When the (112) slab of tetragonal MoSi2 with one B atom substituted at the Mo site 1.1 Å below its Si-terminated surface (B displaced from the lattice site after relaxation) is calculated with RPBE on rescaled rev-vdW-DF2 geometries (remark: the same calculation in rev-vdW-DF2 missed its lab check on pure metals; metastable, as a structure with a displaced host atom lies lower), the energy change on replacing one molybdenum atom with boron drawn from gaseous BH3 less 3/2 H2, the removed atom going to solid molybdenum is 3.19 eV.
When Ga substituting for one Ru atom at a depth of 4.3 Å in Al-terminated RuAl(100) is calculated with RPBE on rescaled rev-vdW-DF2 geometries (remark: the same calculation in rev-vdW-DF2 missed its lab check on pure metals), the energy change on replacing one ruthenium atom with gallium drawn from gaseous GaH3 less 3/2 H2, the removed atom going to solid ruthenium is -0.69 eV.
We ran rev-vdW-DF2 on Mo(110) with one Mo atom 4.4 Å below the surface replaced by Hf (remark: this method missed its lab check on pure metals) and found that its reaction energy ΔE for host + Hf(s) → Hf-substituted host + Mo(s) is -0.50 eV.
We ran r²SCAN+rVV10 on rescaled rev-vdW-DF2 geometries on Sn in place of one Si atom 0.6 Å below the Co/Si-terminated CoSi(100) surface (Sn relaxes off the site) (remark: the same calculation in rev-vdW-DF2 missed its lab check on pure metals; the slab may have a lower magnetic state; the clean slab may be magnetic) and found that its Sn-for-Si substitution energy vs. α-Sn(s) and Si(s) is 1.04 eV.
We ran rev-vdW-DF2 on C in place of one Ti atom 4.2 Å below the TiN(100) surface (C displaced from the lattice site after relaxation) (remark: this method missed its lab check on pure metals; run without spin, though it may be magnetic) and found that its E_sub (C from CH4(g) − 2 H2(g), Ti to Ti(s)) is 8.34 eV.
When Cl_Si in NiSi2(111) (Si termination, depth 4.6 Å) is calculated with BEEF-vdW on rescaled rev-vdW-DF2 geometries (remark: the same calculation in rev-vdW-DF2 missed its lab check on pure metals), the substitutional formation energy E_f (μ_Cl from gaseous HCl minus 1/2 H2, μ_Si from bulk solid Si) is 3.13 eV.
We ran r²SCAN+rVV10 on rescaled rev-vdW-DF2 geometries on Mo in place of one Si atom in the top plane of the Si-terminated MnP-type RhSi(011) surface (lattice parameters b < a < c) (remark: the same calculation in rev-vdW-DF2 missed its lab check on pure metals; magnetic, but relaxed without spin) and found that its reaction energy ΔE for host + Mo(s) → Mo-substituted host + Si(s) is 3.50 eV.
When I_Si in NbSi2(10-12) (Si termination, depth 4.1 Å) is calculated with rev-vdW-DF2 (remark: this method missed its lab check on pure metals), the substitutional formation energy E_f (μ_I from gaseous HI minus 1/2 H2, μ_Si from bulk solid Si) is 2.90 eV.
We ran rev-vdW-DF2 on Sn-substituted Rh(111) (one host atom replaced in the top layer) (remark: this method missed its lab check on pure metals) and found that its Sn-for-Rh substitution energy vs. α-Sn(s) and Rh(s) is -1.97 eV and its seg. energy (ref. like site at depth 4.3 Å, negative favors this site) is -1.56 eV.
When Ga_Si in IrSi(011) (Si termination, depth 2.7 Å) (lattice parameters b < a < c) is calculated with rev-vdW-DF2 (remark: this method missed its lab check on pure metals), the energy change on replacing one silicon atom with gallium drawn from gaseous GaH3 less 3/2 H2, the removed atom going to solid silicon is -0.69 eV and the seg. energy (ref. like site at depth 4.5 Å, negative favors this site) is -0.08 eV.
We ran r²SCAN+rVV10 on rescaled rev-vdW-DF2 geometries on stepped Ir(211) with one Ir atom at a depth of 4.6 Å replaced by In (remark: the same calculation in rev-vdW-DF2 missed its lab check on pure metals) and found that its energy change on replacing one iridium atom with indium drawn from gaseous InH3 less 3/2 H2, the removed atom going to solid iridium is -1.45 eV.
We ran RPBE on rescaled rev-vdW-DF2 geometries on Ru(10-10) with one Ru atom 4.6 Å below the surface replaced by O (O displaced from the lattice site after relaxation) (remark: the same calculation in rev-vdW-DF2 missed its lab check on pure metals) and found that its reaction energy for substituting O for Ru, consuming H2O(g) and releasing H2(g) and Ru(s) is 4.00 eV.